Simulation summary

1. Pb$_{3}$HfZr$_{2}$O$_{9}$ [#65]: PBEsol formation energy -2.56 eV per atom
2. YIn2Al2N5 [Cm]: PET-OMAD-S+D3(BJ) (machine-learned potential) formation energy -0.90 eV per atom
3. Ir$_{3}$Ga [#194]: PBE formation energy -0.03 eV per atom
4. ZnSnO$_{3}$ [#155]: PBEsol formation energy -1.61 eV per atom